| Compound | Space group | Theory | Remark | Result |
|---|---|---|---|---|
| La2Ni4IrSb3 | P-4m2, #115 | r²SCAN | - | electrons per atom (filled shells, Ir 5d) 8.1; band centre from the Fermi level (filled shells, Ir 5d) -2.53 eV; electrons per atom (filled shells, Sb 5s) 1.5; band centre from the Fermi level (filled shells, Sb 5s) -10.25 eV; electrons per atom (filled shells, Sb 5p) 3.6; band centre from the Fermi level (filled shells, Sb 5p) -3.79 eV |
| Ce3Pt5Si | Imma, #74 | r²SCAN | - | magnetic moment 0.27 μB/atom |
| hexagonal holmium manganite | P63cm, #185 | r2SCAN+U | - | Curie Weiss temperature without 4f moments -118 K |
| YRhPdGe2 | P4/nmm, #129 | r²SCAN | - | volume 17.9 Å³/atom |
| Ag2InSiTe4 | Fmm2, #42 | r2SCAN+rVV10 | - | plasma frequency 2.81 eV; rms Fermi velocity 6.96 ×10⁵ m/s; resistivity times mean free path 47.8 ×10⁻¹⁶ Ω m²; lowest plasma frequency 1.03 eV; highest plasma frequency 4.62 eV; resistivity times mean free path along best axis 18.6 ×10⁻¹⁶ Ω m² |
| TiMnGaC | P-3m1, #164 | r²SCAN | metallic, and in good metals electrons carry most of the heat | bulk over shear modulus 1.32; longitudinal sound speed 7.03 km/s; transverse sound speed 4.31 km/s; mean sound speed 4.76 km/s; Debye temperature 610 K; minimum lattice thermal conductivity 1.6 W/(m K) |
| BaWN3 | P1 | r²SCAN | - | formation energy -0.79 eV/atom |
| Y6InTe5 | C2/m, #12 | r2SCAN+rVV10 | - | nearest neighbours (Y–In) 2.98 Å; nearest neighbours (Y–Te) 3.08 Å |